Simulation summary

| Compound | Space group | Case | Theory | Remark | Result | measured |
|---|---|---|---|---|---|---|
| zinc-blende boron phosphide | - | ε_biax = -3% in the (001) plane | PBEsol | - | lowest ω_opt(Γ) (< 0 if imaginary) 847.6 cm^-1; average high-frequency dielectric constant 9.339; mean long-wavelength refractive index 3.056; refractive index difference ne − no 0.112 | unstrained BP (F-43m): electronic permittivity = 7.8 (300 K); unstrained BP (zincblende, F-43m): refractive index = 3.1 (visible range) |
| rock-salt cadmium oxide | - | ε_biax = -1.5% in the (111) plane | PBE+D3(BJ) | - | lowest ω_opt(Γ) (< 0 if imaginary) 258.1 cm^-1 | - |
| Mo₂SiP | P6̄m2, No. 187 | - | r2SCAN | - | lowest ω_opt(Γ) (< 0 if imaginary) 203.7 cm^-1; phonon-limited basal-plane resistivity at 300 K 18.65 μΩ cm; 300 K lattice-scattering resistivity along c 16.01 μΩ cm; EPC constant λ 0.316; electron mean free path λ (300 K) 7.684 nm | - |
| BaAlGeH | P3m1, No. 156 | under 4 GPa | PBE+D3(BJ) | - | lowest ω_opt(Γ) (< 0 if imaginary) 123.8 cm^-1 | - |
| rock-salt titanium nitride | - | uniaxial strain ε = -1.2% along [110] | GFN1-xTB (tight binding) | - | lowest ω_opt(Γ) (< 0 if imaginary) 276.6 cm^-1 | - |
| AlBAs₂ | R3m, No. 160 | - | PBEsol | - | lowest ω_opt(Γ) (< 0 if imaginary) 85.24 cm^-1; average lattice thermal conductivity at 300 K 56.20 W/mK; basal-plane (⊥ c) lattice thermal conductivity at T = 300 K 59.57 W/mK; c-axis κ_lat at 300 K 49.44 W/mK; lattice thermal conductivity (κxx + κyy + κzz)/3 at 300 K with one isotope per element 56.79 W/mK | - |
| hexagonal tungsten carbide | P6̄m2, No. 187 | under 2.5 GPa | r2SCAN | - | lowest ω_opt(Γ) (< 0 if imaginary) 577.2 cm^-1; phonon-limited basal-plane resistivity at 300 K 12.49 μΩ cm; 300 K lattice-scattering resistivity along c 12.24 μΩ cm; EPC constant λ 0.157; electron mean free path λ (300 K) 25.68 nm | WC (P-6m2) at ambient pressure: resistivity = 19 μΩ cm; WC (WC type, P-6m2) at ambient pressure: resistivity = 19.2 μΩ cm |
| CdIn₂ | Fm3̄m, No. 225 | - | PET-OMat-S (machine-learned potential) | - | lowest ω_opt(Γ) (< 0 if imaginary) 75.67 cm^-1 | - |
| CsNaS | P4/nmm, No. 129 | under 1.5 GPa | PBEsol | - | lowest ω_opt(Γ) (< 0 if imaginary) 59.31 cm^-1; average lattice thermal conductivity at 300 K 1.925 W/mK; basal-plane (⊥ c) lattice thermal conductivity at T = 300 K 2.096 W/mK; c-axis κ_lat at 300 K 1.583 W/mK; lattice thermal conductivity (κxx + κyy + κzz)/3 at 300 K with one isotope per element 1.926 W/mK | - |
| WGeTi | I4mm, No. 107 | - | r2SCAN | - | lowest ω_opt(Γ) (< 0 if imaginary) 173.7 cm^-1 | - |
| hcp cadmium | P6₃/mmc, No. 194 | - | PET-OMat-S (machine-learned potential) | doubtful: it relaxed to a cell whose proportions differ from the given one's by over 8% | lowest ω_opt(Γ) (< 0 if imaginary) 35.81 cm^-1 | - |
| purple plague (AuAl2) | Fm-3m | +1.6% biaxial strain in the (110) plane, other dimensions held | PBEsol | - | lowest ω_opt(Γ) (< 0 if imaginary) 211.4 cm^-1; EPC constant λ 0.346; electron mean free path λ (300 K) 17.75 nm | - |